Calculated properties

compound	space group	case	theory	remark	result
Al2SeTe	R3m	-	PBEsol+D3(BJ)	-	direction-averaged hole mass mh (harmonic mean) 0.271 mₑ
CSn	P63mc	uniaxial [1-100] strain of -1.5%	WC	-	direction-averaged hole mass mh (harmonic mean) 0.203 mₑ; energy relative to the unstrained structure 2.624 meV atom⁻¹; uniaxial tensile stress (negative in compression) -3.423 GPa
O9Pb3TiZr2	Amm2	-1.5% (100) biaxial strain	r²SCAN	-	direction-averaged hole mass mh (harmonic mean) 0.589 mₑ; energy relative to the unstrained structure 4.357 meV atom⁻¹; average in-plane stress (tensile positive) -3.513 GPa
LaLuNb2O8	C2	-	LDA	-	direction-averaged hole mass mh (harmonic mean) 1.776 mₑ
Al3GaO12Zn6	Cm	uniaxial [001] strain of +2%	PBE	-	direction-averaged hole mass mh (harmonic mean) 1.177 mₑ; energy relative to the unstrained structure 1.611 meV atom⁻¹; uniaxial tensile stress (negative in compression) 2.363 GPa
Ba2NbO6Sc	P4/mmm	uniaxial [110] strain of +2%	PBEsol	doubtful	direction-averaged hole mass mh (harmonic mean) 1.627 mₑ
Cd2MgO6Zn3	Cm	+3.6% (100) biaxial strain	r²SCAN	-	direction-averaged hole mass mh (harmonic mean) 0.608 mₑ; energy relative to the unstrained structure 14.78 meV atom⁻¹; average in-plane stress (tensile positive) 5.049 GPa
BaO6PbTi2	Pmm2	[001] axis strained by +2%, remaining dimensions unchanged	PBEsol	doubtful	direction-averaged hole mass mh (harmonic mean) 0.903 mₑ